{"formula": "CH4 on Ru(10-15)", "xc": "rev-vdW-DF2", "longest C-H bond length within the adsorbate [Å]": 1.12}
{"formula": "amorphous InGaZnO4 surface with OH at an areal density of 6.9 nm⁻²", "case": "N atom (bonded to 2 C and Si; accepting an H bond from O) of intact adsorbed SiMe2(NMe2)2, at a coverage of 0.86/nm²", "xc": "r²SCAN ΔSCF on r²SCAN+rVV10 geometries", "remark": "not checked against measurements; one small patch, and a learned potential made the glass; the surface is metastable, as it has a lower form; a bond of the surface opens", "core-level N 1s binding-energy shift (relative to N bonded to 2 C and Si in gaseous SiMe2(NMe2)2) [eV]": 0.10, "initial-state part of the N 1s shift (relative to N bonded to 2 C and Si in gaseous SiMe2(NMe2)2) [eV]": 1.04, "final-state (screening) part of the N 1s shift (relative to N bonded to 2 C and Si in gaseous SiMe2(NMe2)2) [eV]": -0.94}
{"formula": "intermediate local minimum on the PES of the gas-phase insertion SiH2(CH3)2 + SiH2 → CH3SiH(CH3)SiH3", "case": "singlet, both breaking and forming bonds present", "xc": "ωB97M-V//ωB97X-D3(BJ)", "remark": "not checked against measurements", "enthalpy at 298 K relative to the separated reactants [kJ/mol]": -68.0}
{"formula": "gas-phase reaction Y(OEt)3 + H2O → Y(OH)(OEt)2 + EtOH", "xc": "CCSD(T)//PBE0-D3(BJ)", "remark": "not checked against measurements", "reaction enthalpy at 298 K [kJ/mol]": 8.3}
{"formula": "hydroxylated monoclinic HfO2(-111), with 2.3 terminal OH and 2.3 bridging OH per nm²", "case": "recoil ejection of OH from the surface, kick along the outward normal to the group OH as a whole, which has 1 O-Hf bond to the surface and whose O lies 0.57 Å below the highest atom, 1.31 nm² cell at 0 K, one trajectory after a recoil of 6.542 eV", "xc": "r²SCAN molecular dynamics", "kinetic energy of the OH along the normal (at 6.45 fs) [eV]": 5.37, "kinetic energy of the OH along the normal (at 13.8 fs) [eV]": 3.87, "kinetic energy of the OH along the normal (at 22.34 fs) [eV]": 2.79, "kinetic energy of the OH along the normal (at 31.34 fs) [eV]": 2.13, "kinetic energy of the OH along the normal (at 41.84 fs) [eV]": 1.65, "kinetic energy of the OH along the normal (at 53.84 fs) [eV]": 1.37}
{"formula": "amorphous Ga2O3 (a-Ga2O3)", "case": "O atom (bonded to 3 Ga at 1.85 to 1.98 Å) (the lower in coupling of 2 such), undefected host, quenched structure no. 4", "xc": "r²SCAN with semicore states", "remark": "such values missed their lab check; a learned potential made the glass", "quadrupole coupling C_Q of ¹⁷O [MHz]": 5.31}
{"formula": "single W adatom on α-cristobalite SiO2(101) with 4.9 Cl per nm²", "case": "unreacted on the surface", "xc": "HSE06+D3(BJ)//r²SCAN+rVV10", "remark": "the same calculation in r2SCAN+rVV10 missed its lab check; rests on an intact structure that is metastable against reacting with the surface", "binding energy against the free atom (positive if bound) [eV]": 0.46}
{"formula": "an adlayer of hfac on Cu(111)", "case": "1.41 nm² cell, hfac: hexafluoroacetylacetonate", "xc": "optB88-vdW//rev-vdW-DF2", "remark": "not checked against measurements; lies above a mixture of thinner and denser layers in rev-vdW-DF2", "mean formation energy per adsorbate (1.4 per nm², against H2O(g), CH4(g), HF(g) and H2(g)) [eV]": 8.78}
{"formula": "interstitial H near the interface of SiO2 on Si0.75Ge0.25(110) strained to Si", "case": "0.6 Å from interface 2 inside Si0.75Ge0.25, charge-dependent bonding: 2 Si at +1, 1 Si at -1", "xc": "DFT-HSE06", "remark": "one site in one model", "net spin moment (charge state 0) [μB]": 1, "length of the H atom's shortest bond, to Si (charge state 0) [Å]": 1.497, "intrinsic atomic orbital (IAO) charge of the H atom (charge state 0) [e]": -0.11, "largest Hirshfeld spin of one atom, on Si (charge state 0) [μB]": 0.41}
{"formula": "gas-phase reaction Ga(NMe2)3 + H2S → Ga(NMe2)2(SH) + HNMe2", "xc": "transition-state theory on PBE0-D3(BJ)", "remark": "not checked against measurements; the reactants first form a complex; the barrier from the reactants' complex may be much higher", "log10 of the rate per molecule in s⁻¹ under 100 Pa of the co-reactant (200 °C)": 3.7, "log10 of the rate per molecule in s⁻¹ under 100 Pa of the co-reactant (300 °C)": 3.4, "log10 of the rate per molecule in s⁻¹ under 100 Pa of the co-reactant (400 °C)": 3.3}
{"formula": "zinc blende AlN with Zn on 8.33% of the cation sites and Hf on 8.33% of the cation sites", "case": "stress-free, one quasi-random Al40Zn4Hf4N48 cell", "xc": "r²SCAN+rVV10", "remark": "not checked against measurements", "lattice constant a [Å]": 4.430}
{"formula": "a-In–Ga–Zn–O with cation ratio In:Ga:Zn = 1:3:6", "case": "Ga atom (bonded to 4 O at 1.80 to 1.98 Å), undefected host, quenched structure no. 2", "xc": "DFT-r2SCAN", "remark": "such values missed their lab check; a learned potential made the glass", "quadrupole coupling C_Q of ⁷¹Ga [MHz]": 30.2, "field-gradient asymmetry η": 0.35}
{"formula": "2×1-reconstructed Si(001), otherwise Cl-terminated", "case": "reaction GeH4(g) → GeH3* + H* (dissociative adsorption) at the two atoms of one dimer (bare Si and bare Si), 2.36 nm² supercell", "xc": "HSE06-D3(BJ)//r²SCAN+rVV10", "remark": "r2SCAN+rVV10 missed its lab check on barriers", "activation barrier (from the adsorbed state) [eV]": 0.27, "transition-state energy (relative to the separated reactants) [eV]": -0.45, "reverse barrier [eV]": 2.18}
{"formula": "LuAu2", "sg": "I4/mmm, #139", "case": "structure optimized with r2SCAN", "xc": "r²SCAN with spin–orbit coupling + Boltzmann transport with a constant relaxation time", "remark": "the same calculation in r2SCAN missed its lab check on Hall coefficients for a constant mean free path", "ordinary weak-field Hall coefficient at 295 K (negative if electron-like) (field along a) [×10⁻¹⁰ m³/C]": -3.26, "ordinary weak-field Hall coefficient at 295 K (negative if electron-like) (field along c) [×10⁻¹⁰ m³/C]": 1.23, "ordinary weak-field Hall coefficient at 295 K (negative if electron-like) (averaged over directions) [×10⁻¹⁰ m³/C]": -1.77}
{"formula": "a-Si3N4 with 4.3 NH2/nm² and 4.3 NH/nm²", "case": "C atom (in C6H10; bonded to 2 H and 2 C; one of 2 alike) of reacted 3-hexyne (inserted into a surface Si-N bond), at a coverage of 0.86/nm²", "xc": "PBEsol ΔSCF on r²SCAN+rVV10 geometries", "remark": "not checked against measurements; one small patch, and a learned potential made the glass; the surface is metastable, as it has a lower form; other products may be lower", "core-level C 1s binding-energy shift (relative to C bonded to 2 H and 2 C in gaseous hexyne) [eV]": -2.23}
{"formula": "MoO2Br adsorbed on Mo/N-terminated β-Mo2N(001)", "xc": "rev-vdW-DF2", "remark": "this method missed its lab check", "adsorption energy (negative if bound) [eV]": -5.47, "formation energy (against Mo(s), HBr(g), H2O(g) and H2(g)) [eV]": -3.76}